Simulation summary

According to r²SCAN+rVV10, orthorhombic Pt3Fr2S4 (#69) has a nearest neighbours (Pt–S) of 2.36 Å and a nearest neighbours (Fr–S) of 3.71 Å. According to r2SCAN, tetragonal Au3VTi4 (#123) has a reflectance (450 nm) of 51 %, a reflectance (550 nm) of 52 %, a reflectance (633 nm) of 55 % and a reflectance (650 nm) of 56 %. According to r2SCAN, tetragonal Ag2CuY3 (#123) has an interband ε2 (3 eV) of 5.6 and an interband ε2 (5 eV) of 6.4. According to r2SCAN, tetragonal Sc2IO6 (#136) has a states at the Fermi level per eV per atom of its element (Sc 3d) of 0.20, a states at the Fermi level per eV per atom of its element (I 5p) of 0.017 and a states at the Fermi level per eV per atom of its element (O 2p) of 0.28.